monoclinic Pb2CdS2Se in Cm | SevenNet-l3i5 (machine-learned potential) | bulk modulus B0: 28 GPa
orthorhombic NbWIr2 intermetallic in Pmmm | SevenNet-0 (machine-learned potential) | bulk modulus B0: 272 GPa
rhombohedral sodium silver indium chloride (NaAg2InCl6) in R3 | WC | bulk modulus B0: 37 GPa
rhombohedral potassium barium strontium iodide (K2BaSrI6) in R3 | PET-MAD-S 1.6 (machine-learned potential) | bulk modulus B0: 13 GPa
triclinic cesium potassium silver oxide (Cs3KAg4O4) in P1 | SevenNet-l3i5 (machine-learned potential) | bulk modulus B0: 21 GPa
rhombohedral sodium lithium indium bromide (Na2LiInBr6) in R3 | PET-MAD-S 1.6 (machine-learned potential) | bulk modulus B0: 13 GPa
NaRhS2 in P-3m1 | PBEsol | bulk modulus B0: 74 GPa
hexagonal ReIn intermetallic in P6/mmm | HSE06 | bulk modulus B0: 172 GPa